Computed values

formula, functional, remark, aluminum–hydrogen bond length in the adsorbate [angstrom], carbon–hydrogen bond length in the adsorbate [angstrom], longest carbon-carbon bond length in the adsorbate [angstrom]
Al(CH3)2Cp adsorbed on Al/Co-terminated CoAl(110), rev-vdW-DF2, "some starts fell apart, so it may be short-lived", 1.95, 1.22, 1.55